First-principles data

ScTeH in P-6m2 / PET-OMat-S (machine-learned potential) (remark: without LO-TO splitting) / highest phonon wavenumber at q = 0 (without LO–TO splitting): 828 cm⁻¹
CrIrSe in Cmcm, at the lattice parameters of CrIrTe / rVV10 (remark: without LO-TO splitting) / highest phonon wavenumber at q = 0 (without LO–TO splitting): 311 cm⁻¹